Computed values

1. Sr6Co(CN2)2N3 [P21212], (110) surface, ending in 2 Sr over N, from the bulk band edges: r²SCAN (remark: The ionisation energy lies outside the usual range, so it may be wrong) electron affinity 1.90 eV
2. ErMn<sub>2</sub>O<sub>5</sub>(1 0 0) [No. 55], top layer O, then O and Er, from the bulk band edges: HSE06 (remark: 4f levels left out) electron affinity 3.56 eV
3. AgBSe<sub>2</sub>(1 0 2) [No. 122], top layer Se, then Ag<sub>2</sub>B<sub>2</sub>Se<sub>2</sub>, from the bulk band edges: r²SCAN electron affinity 3.33 eV
4. Sb<sub>2</sub>O<sub>5</sub>(1 1 0) [No. 15], top layer O, then SbO, from the bulk band edges: r²SCAN electron affinity 6.02 eV
5. Ba<sub>2</sub>HfSnO<sub>6</sub>(3 1 1) [No. 225], top layer half a plane of Sn, then BaO<sub>3</sub>, from the bulk band edges: r²SCAN electron affinity 0.91 eV
6. takedaite (Ca<sub>3</sub>(BO<sub>3</sub>)<sub>2</sub>), (10-11) surface plane, top layer O, then CaBO, from the bulk band edges: r²SCAN electron affinity -1.63 eV
7. BiInO<sub>3</sub>(1 1 -1) [No. 15], top layer O, then BiO<sub>2</sub>, from the bulk band edges: HSE06 electron affinity 3.36 eV
8. Na2Hf(OH)6 [R-3], (10-11) surface, ending in H over O and Na, from the bulk band edges: r2SCAN+rVV10 electron affinity 0.04 eV
9. HgCd<sub>3</sub>Te<sub>4</sub>(1 1 0) [No. 121], top layer HgCdTe<sub>2</sub>, then Cd<sub>2</sub>Te<sub>2</sub>, from the bulk band edges: HSE06 electron affinity 4.50 eV
10. HgCdO2 [R-3m], (10-14) surface, ending in O over HgCd, from the bulk band edges: HSE06 electron affinity 5.39 eV
11. alpha-Sb<sub>2</sub>Te<sub>3</sub>(0001), top layer Te, then Sb, from the bulk band edges: r2SCAN+rVV10 electron affinity 4.34 eV
12. SrRuO3 [Cm], (100) surface, ending in 2 O over Ru, from the bulk band edges: r²SCAN electron affinity 4.80 eV
13. Sr<sub>2</sub>CaO<sub>3</sub>(10-11) [No. 164], top layer half a plane of Ca, then O, from the bulk band edges: HSE06 electron affinity -0.82 eV
14. CaMgMnF<sub>6</sub>(10-12) [No. 163], top layer F, then F and F, from the bulk band edges: HSE06 electron affinity 1.83 eV
15. CuH [P63mc], (21-30) surface, ending in CuH over CuH, from the bulk band edges: r²SCAN electron affinity 3.83 eV
16. CaLa2PtO6 [P21/c], (001) surface, ending in half a plane of La over O, from the bulk band edges: r²SCAN electron affinity 0.68 eV